First-principles data

PBEsol predicts that Zr$_2$PdAl$_3$ (No. 166) has a lowest q = 0 optical phonon frequency ν$_{opt}$ (minus sign if imaginary) of 115.4 cm-1.
M05-2X gives MnGa$_2$S$_2$O$_2$ (No. 5) (remark: not the ground state) a calculated E$_{gap}$ of 5.39 eV.
r²SCAN gives ordered MoS$_{0.5}$Se$_{1.5}$ (No. 2) (remark: doubtful: it includes the strain energy of another functional's geometry) a formation energy of -0.69 eV/atom.
HSE06 gives In$_2$Te (No. 63) ((100) plane strained biaxially by +2%, remaining dimensions unchanged) a calculated E$_{gap}$ of 0.00 eV.
r²SCAN gives WTiGe2 (P-6m2) a formation energy of -0.09 eV/atom.
r²SCAN predicts that CuInSSe (No. 24) (remark: without LO-TO splitting) has a highest phonon wavenumber at q = 0 (without LO–TO splitting) of 300 cm-1.
r2SCAN+rVV10 predicts that Pt$_4$CuAl$_3$ (No. 123) (in the Ni$_4$CuAl$_3$ lattice) has a calculated E$_{gap}$ of 0.00 eV.
PET-OMat-S (machine-learned potential) predicts that Sn$_8$S$_3$SeTe$_4$ (No. 166) has a stiffness matrix element C44 of 38.41 GPa, a Voigt-Reuss-Hill Poisson ratio ν$_{VRH}$ of 0.297, a polycrystalline longitudinal sound velocity of 3.561 km s⁻¹, an isotropic aggregate V$_S$ of 1.912 km s⁻¹ and a Debye temperature (elastic) of 206.6 K.
r²SCAN predicts that Au$_2$CaGeSe$_2$Te$_2$ (No. 5) has a directionally averaged hole effective mass (harmonic mean) of 0.789 mₑ.
PBEsol gives Be$_2$Pb$_3$S$_3$Se$_2$ (No. 166) a N(E) within ~0.2 eV of E$_F$ of 0.138 states/eV per atom.
MACE-MPA-0 (machine-learned potential) predicts that monoclinic AlNbO$_4$ has a formation energy of -2.95 eV/atom.
WC gives Ti$_4$Ru (No. 87) (in the Zr$_4$Ru lattice) a N(E) within ~0.2 eV of E$_F$ of 1.747 states/eV per atom.
vdW-DF-cx gives Zn$_3$Al (No. 65) (remark: without LO-TO splitting) a highest phonon wavenumber at q = 0 (without LO–TO splitting) of 273 cm-1.
HSE06 predicts that CuAlSn$_2$O$_6$ (No. 146) (pressurized to 16 GPa) (remark: doubtful) has a calculated direct band gap of 1.449 eV.
MACE-MPA-0 (machine-learned potential) gives PbSb$_2$O$_6$ (No. 12) (in the PbV$_2$O$_6$ lattice) (remark: doubtful: it relaxed to a cell whose proportions differ from the given one's by over 8%; without LO-TO splitting) a highest phonon wavenumber at q = 0 (without LO–TO splitting) of 757 cm-1.
HSE06 gives NaAlS$_2$ (No. 164) a calculated E$_{gap}$ of 3.71 eV.